- zirconium oxide (ZrO$_2$) (space group C2/m), (010) facet, slab thickness = 7.4 Å: DFT (LDA) E$_{vac}$ − E$_{CBM}$ 3.14 eV [measured: ZrO2 (phase not stated): electron affinity = 2.4 eV]
- Hf4ZrSe10 (space group C2/m), sheet, 1 layer: r²SCAN+D3(BJ) E$_{vac}$ − E$_{CBM}$ 4.97 eV
- AlSiCN (space group P3m1), (11-20) facet, slab thickness = 10.8 Å: HSEsol E$_{vac}$ − E$_{CBM}$ 2.93 eV
- CrTl$_2$NaCl$_6$ (space group P-3m1), (11-20) facet, slab thickness = 13.8 Å: hybrid DFT (HSE06) E$_{vac}$ − E$_{CBM}$ 3.88 eV
- Mg2BrI3 (space group Pm), sheet, 2 layers: HSE06+D3 E$_{vac}$ − E$_{CBM}$ 2.40 eV
- CaKAs (space group P4/nmm), (100) facet, slab thickness = 12.7 Å: r²SCAN+D3(BJ) E$_{vac}$ − E$_{CBM}$ 2.27 eV
- TiCs$_2$F$_4$Cl$_2$ (space group C2/m), (010) facet, slab thickness = 6.9 Å: DFT (PBEsol) E$_{vac}$ − E$_{CBM}$ 3.48 eV
- VAg$_2$KO$_4$ (space group I-42m), (100) facet, slab thickness = 8.7 Å: DFT (PBEsol) E$_{vac}$ − E$_{CBM}$ 4.23 eV
- SnI$_2$O$_6$F$_2$ (space group P2$_1$), isolated sheet, number of layers: 1: HISS E$_{vac}$ − E$_{CBM}$ 2.95 eV
- SiGe$_2$N$_4$ (space group P2$_1$/m), (010) facet, slab thickness = 6.0 Å: optB86b-vdW E$_{vac}$ − E$_{CBM}$ 4.92 eV
- ordered WS$_{1.4}$Se$_{0.6}$ (space group Cm), isolated sheet, 2 ML: DFT (LDA) (remark: doubtful) E$_{vac}$ − E$_{CBM}$ 4.08 eV
- ordered Sn$_{0.5}$Ge$_{0.5}$S$_{0.5}$Se$_{1.5}$ (space group Cm), isolated sheet, number of layers: 1: rVV10 (remark: doubtful) E$_{vac}$ − E$_{CBM}$ 5.75 eV
- ordered Cs$_{0.5}$Rb$_{0.5}$BiS$_2$ (space group C2), (100) facet, slab thickness = 7.8 Å: DFT (LDA) E$_{vac}$ − E$_{CBM}$ 2.55 eV
- ordered Cd$_{0.8}$Zn$_{0.2}$S$_{0.8}$Se$_{0.2}$ (space group Imm2), (010) facet, slab thickness = 4.1 Å: DFT (PBEsol) E$_{vac}$ − E$_{CBM}$ 3.79 eV
- TcSrO$_3$, (110) slab, roughly 10 angstroms thick, using the ordered phase's crystallographic axes, outermost oxygen atoms replaced by selenium: HSEsol E$_{vac}$ − E$_{CBM}$ 3.99 eV
- MgCu2SiSe3Te (space group Cm), (010) surface, 16.3 Å film: PBEsol+U E$_{vac}$ − E$_{CBM}$ 4.05 eV